compound, space group, functional, remark, energy of mixing from AlN and GaN in the F-43m structure [meV/atom]
ordered Al0.75Ga0.25N, No. 215, PBEsol+D3(BJ), doubtful: it includes the strain energy of another functional's geometry, 1.101